* CsNa2BN2 (I4/mmm, No. 139): DD-r2SCANH calculated smallest direct gap 4.772 eV
* BaAl2SiSe6 (P1, No. 1), biaxially strained by +1.2% in the (010) plane: evGW0@PBEsol calculated smallest direct gap 3.849 eV
* Fr2BaCl4 (I4/mmm, No. 139): HSE06 hybrid DFT calculated smallest direct gap 5.625 eV
* Ag2CaSnCl6 (R3, No. 146): r2SCAN+SOC calculated smallest direct gap 3.505 eV
* Sb2Se2Te (R-3m, No. 166), -3% strain applied along the [11-20] axis: r2SCAN meta-GGA calculated smallest direct gap 0.495 eV
* CdAgGaSe2S (P1, No. 1): evGW@r2SCAN calculated smallest direct gap 1.224 eV
* AlBP2 (R3m, No. 160), P = 1.5 GPa: HSE06 hybrid DFT calculated smallest direct gap 2.432 eV
* ordered Hg0.4Zn0.6S0.4Se0.6 (R3m, No. 160): r2SCAN+rVV10+SOC (remark: doubtful: the gap is so narrow that the bands may be crossed or inverted) calculated smallest direct gap 0.112 eV
* Cs2HgS2 (I4/mmm, No. 139): r2SCANh calculated smallest direct gap 3.065 eV
* NaLuO2 (P6_3/mmc, No. 194), +1% strain applied along the [1-100] axis: B1WC calculated smallest direct gap 4.971 eV
* β-tellurium(VI) oxide, uniaxial [0001] strain of +1.6%, laterally clamped: evGW@r2SCAN calculated smallest direct gap 3.776 eV
* Cs2KYCl6 (Fm-3m, No. 225), in the unit cell of Cs2KScCl6: HSE06 hybrid DFT calculated smallest direct gap 6.687 eV
* BeHg3TeS3 (R3m, No. 160), uniaxial [1-100] strain of -2.4%, laterally clamped: DD-r2SCANH calculated smallest direct gap 1.349 eV
* InAl2N3 (I-4m2), -1.5% uniaxial strain along [110]: HSE06 hybrid DFT calculated smallest direct gap 2.914 eV
* cubic gallium mononitride, biaxially strained by -1.2% in the (110) plane: HSE06 hybrid DFT calculated smallest direct gap 3.114 eV; vs experiment: unstrained GaN (cubic, F-43m): band gap = 3.3 eV
* MgGeTe2 (R-3m, No. 166): HSE06 hybrid DFT calculated smallest direct gap 1.738 eV
* ordered In0.75Ga0.25P0.5Sb0.5 (C2, No. 5), biaxially strained by +2% in the (100) plane: HSE06 hybrid DFT calculated smallest direct gap 0.615 eV, strain energy 5.848 meV atom⁻¹, mean biaxial stress (tension positive) 1.613 GPa
* ordered Ga0.5Al0.5Se (Pnma, No. 62), in the unit cell of GaAlTe2: r2SCAN meta-GGA (remark: doubtful: a control may not isolate what it is meant to, or may not be quite as described) calculated smallest direct gap 1.942 eV
* ordered Mg0.5Cd0.5HOCl (P3m1, No. 156): HSE06 hybrid DFT calculated smallest direct gap 4.525 eV
* ordered HgS0.25Se0.25Te0.5 (P-42m, No. 111), in the unit cell of Cd4SSeTe2: SCAN0 (remark: doubtful: the run may have ended in a false, metastable or unconverged electronic or spin state) calculated smallest direct gap 0.461 eV
* Sr2AlNbO6 (Fm-3m), +3% uniaxial strain along [111]: HSE06 hybrid DFT calculated smallest direct gap 4.384 eV
* trilithium nitride (Pm-3m, No. 221), -1% strain applied along the [001] axis: HSE06 hybrid DFT calculated smallest direct gap 2.554 eV
* Cs2CaCdBi2 (P-4m2, No. 115): HSE06 hybrid DFT calculated smallest direct gap 0.796 eV
* ordered Cs0.5K0.5S (Imm2, No. 44): M05-2X calculated smallest direct gap 5.073 eV